Calculated properties

With rVV10, we obtain for Ni2PTe2 (space group P63/mmc) (remark: without LO-TO splitting) a highest phonon wavenumber at q = 0 (without LO–TO splitting) of 279 cm^-1. With DFT (PBEsol), we obtain for tetragonal BGaTa$_{4}$ (space group P4/mcc) (remark: without LO-TO splitting) a highest phonon wavenumber at q = 0 (without LO–TO splitting) of 587 cm^-1. With MACE-MPA-0 (machine-learned potential), we obtain for BaSr2CrF8 (space group P-1) (remark: without LO-TO splitting) a highest phonon wavenumber at q = 0 (without LO–TO splitting) of 479 cm^-1. With DFT (PBEsol), we obtain for RuRhCo (space group I4mm) (remark: without LO-TO splitting) a highest phonon wavenumber at q = 0 (without LO–TO splitting) of 263 cm^-1.